DFT results

When MgB2ZrO6 [R-3] is calculated with DFT-PBEsol, the lowest zone-centre optic mode frequency (negative when imaginary) is 165.7 cm^-1, the orientationally averaged electronic relative permittivity εr,∞ is 3.646, the mean long-wavelength refractive index is 1.910 and the birefringence Δn (ne − no) is -0.143.